First-principles data

Al4As3Ga2Sb3 in Cm, monoclinic was studied in r2SCAN, where its energy of formation equals -0.35 eV per atom.
Within PBEsol, Ru2Rh2Cu2AlGa in P4mm is found to have an energy of formation of -0.18 eV per atom.
Al2MoTi3 in P-3m1, trigonal was studied in PET-OMAD-S (machine-learned potential), where its energy of formation equals -0.34 eV per atom.
HgSeSnTe in P4/mmm, tetragonal was studied in vdW-DF3-opt2 (remark: doubtful: it includes the strain energy of another functional's geometry), where its energy of formation equals -0.22 eV per atom.
AlCu2InSSe3 in P1, triclinic was studied in PBEsol, where its energy of formation equals -0.54 eV per atom.
Within PET-OMat-S (machine-learned potential), NbSn in Pm-3m, cubic is found to have an energy of formation of 0.11 eV per atom.
Within WC, Co6MnV in P-6m2, hexagonal (remark: doubtful: it includes the strain energy of another functional's geometry) is found to have an energy of formation of -0.10 eV per atom.
Within HSE06, CuGa4MnSe8 in R3m, rhombohedral is found to have an energy of formation of -0.57 eV per atom.